According to PBE+D3(BJ), the P(Se) defect in Al2SeS (space group P-6m2, No. 187) (1/18 substitution) has a lattice constant a of 3.646 Å, a lattice constant c of 15.95 Å, a mean distance from the doped site to its 3 nearest neighbours of 2.300 Å and a change in volume per atom of -0.377 %.